xenotime-type AsO4Sc was studied in r2SCAN shifted to the HSE06 gap, where its n(E ⊥ c) at 589 nm equals 1.88 and its refractive index at 589 nm for light polarized along c equals 2.00.